Computed values

tetragonal Cs₂NbClI₅ in I4mm, neutral iodine vacancy defect (site 2 of 2), cell size N_atoms = 36
functional: r²SCAN
density of states within about 0.4 eV of the Fermi level: 0.787 states/eV per atom